* amorphous InGaZnO4, O atom (bonded to 1 In, 1 Ga and 1 Zn; to 1 In, 2 Ga and 1 Zn without the defect; 3.60 Å from the defect) at interstitial H (charge -1; as a hydroxyl; nearest metals Ga at 2.5 Å, In at 2.7 Å, In at 2.9 Å, In at 2.9 Å and Zn at 3.0 Å): r2SCAN (remark: not checked against measurements; a learned potential made the glass; it may ionize in a larger cell; metals trap two of the electrons, and in HSE06 such forms are almost never as stable as charge +1; includes a lasting rearrangement of the glass; without the cell's charged background, about 0.2 eV higher per unit of positive charge; with the core hole its sign may differ) O 1s BE shift (initial state only) vs. mean O BE of the defect-free film -0.27 eV, initial-state oxygen 1s core-electron binding energy minus that of the same atom without the defect -0.07 eV